Formula, System, Theory, Remark, Result
adsorbate-free Pt(111) surface, "ordered monolayer of the amine C8H19N (R-NH2 → RNH2*, R = octyl)", r2SCAN+rVV10 on rev-vdW-DF2 geometries, "not checked against measurements; a small difference, which magnifies errors", differential reaction energy per molecule from 3.75 to 4.28 molecules/nm² (negative = favorable) -1.0 eV; differential reaction energy per molecule from 4.28 to 5.00 molecules/nm² (negative = favorable) -1.0 eV
adsorbate-free Cu(110) surface, "ordered monolayer of the carboxylic acid C9H18O2 (R-COOH → RCOO* + ½ H2, R = octyl)", optB88-vdW on rev-vdW-DF2 geometries, "not checked against measurements; a thicker slab binds a little more weakly; a small difference, which magnifies errors", differential reaction energy per molecule from 3.72 to 4.46 molecules/nm² (negative = favorable) -2.2 eV; differential reaction energy per molecule from 4.46 to 5.58 molecules/nm² (negative = favorable) -2.0 eV
"bare tetragonal SrTiO3(001), TiO2-ended", "ordered monolayer of the carboxylic acid C13H26O2 (R-COOH → RCOO* + H*, R = dodecyl, H* on a surface anion)", optB88-vdW on rev-vdW-DF2 geometries, "not checked against measurements; a small difference, which magnifies errors", differential reaction energy per molecule from 3.30 to 4.95 molecules/nm² (negative = favorable) -2.3 eV
uncovered (110) surface of GeO2 with the rutile structure, "ordered monolayer of the thiol C8H18S (R-SH → RS* + H*, R = octyl, H* on a surface anion)", rev-vdW-DF2, "not checked against measurements; sensitive to the slab's thickness; a small difference, which magnifies errors", differential reaction energy per molecule from 2.80 to 3.74 molecules/nm² (negative = favorable) -1.1 eV
adsorbate-free Al(111) surface, "ordered monolayer of the phosphonic acid C18H39O3P (R-PO(OH)2 → RPO3* + H2, R = octadecyl)", optB88-vdW on rev-vdW-DF2 geometries, "not checked against measurements; a thicker slab binds a little more weakly; a small difference, which magnifies errors", differential reaction energy per molecule from 3.63 to 4.15 molecules/nm² (negative = favorable) -5.8 eV
clean (-111) surface of monoclinic ZrO2, "ordered monolayer of the carboxylic acid C13H23F3O2 (R-COOH → RCOO* + H*, R = 12,12,12-trifluorododecyl, H* on a surface anion)", rev-vdW-DF2, "not checked against measurements; a small difference, which magnifies errors", differential reaction energy per molecule from 2.25 to 4.51 molecules/nm² (negative = favorable) -2.0 eV
bare AlN(10-10), "ordered monolayer of the phosphonic acid C11H26NO3P (R-PO(OH)2 → RPO3H* + H*, R = 11-aminoundecyl, H* on a surface anion)", optB88-vdW on rev-vdW-DF2 geometries, "not checked against measurements; a small difference, which magnifies errors; at one density or more, protons moved, so the layer isn't quite the equation's product", differential reaction energy per molecule from 2.59 to 3.24 molecules/nm² (negative = favorable) -8.2 eV
bare rutile SnO2(110), "ordered monolayer of the carboxylic acid C7HF5O2 (R-COOH → RCOO* + H*, R = pentafluorophenyl, H* on a surface anion)", rev-vdW-DF2, "not checked against measurements; sensitive to the slab's thickness; a small difference, which magnifies errors", differential reaction energy per molecule from 1.86 to 2.33 molecules/nm² (negative = favorable) -2.5 eV; differential reaction energy per molecule from 2.33 to 3.11 molecules/nm² (negative = favorable) -2.4 eV
uncovered (110) surface of TiO2 with the rutile structure, "ordered monolayer of the phosphonic acid C11H25O3P (R-PO(OH)2 → RPO3H* + H*, R = undecyl, H* on a surface anion)", rev-vdW-DF2, "not checked against measurements; sensitive to the slab's thickness; a small difference, which magnifies errors; at one density or more, not every molecule is bonded to the surface; at one density or more, protons moved, so the layer isn't quite the equation's product", differential reaction energy per molecule from 3.49 to 5.23 molecules/nm² (negative = favorable) -1.7 eV
bare ZnO(10-10) in the wurtzite structure, "ordered monolayer of the thiol C11H25NS (R-SH → RS* + H*, R = 11-aminoundecyl, H* on a surface anion)", rev-vdW-DF2, "not checked against measurements; a small difference, which magnifies errors", differential reaction energy per molecule from 2.98 to 3.98 molecules/nm² (negative = favorable) -2.5 eV; differential reaction energy per molecule from 3.98 to 4.47 molecules/nm² (negative = favorable) -2.5 eV
bare α-Al2O3(1-102), "ordered monolayer of the carboxylic acid C9H18O2 (R-COOH → RCOO* + H*, R = octyl, H* on a surface anion)", optB88-vdW on rev-vdW-DF2 geometries, "not checked against measurements; a small difference, which magnifies errors", differential reaction energy per molecule from 2.74 to 4.11 molecules/nm² (negative = favorable) -4.3 eV
bare NiAl(110), "ordered monolayer of the carboxylic acid C7HF5O2 (R-COOH → RCOO* + ½ H2, R = pentafluorophenyl)", BEEF-vdW on rev-vdW-DF2 geometries, "not checked against measurements; a small difference, which magnifies errors", differential reaction energy per molecule from 2.89 to 3.46 molecules/nm² (negative = favorable) -2.2 eV; differential reaction energy per molecule from 3.46 to 4.33 molecules/nm² (negative = favorable) -1.5 eV